Calculated properties

compound  case  theory  remark  activation barrier (from the adsorbed state) [eV]  transition-state energy (relative to the separated reactants) [eV]  reverse barrier (from the adsorbed products) [eV]  overall barrier (largest rise from any state to a later one, desorption included) [eV]
α-cristobalite SiO2(101) surface with 4.9 single silanols/nm²  etch step (*NH)SiF2(CH3) + HF(g) → *NH2 + SiF3(CH3)(g) (HF breaking the last Si-N back bond), 1.63 nm² cell  HSE06-D3(BJ)//r2SCAN+rVV10 with a CCSD(T) cluster correction  r2SCAN+rVV10 missed its lab check on barriers  0.58  0.17  1.14  0.58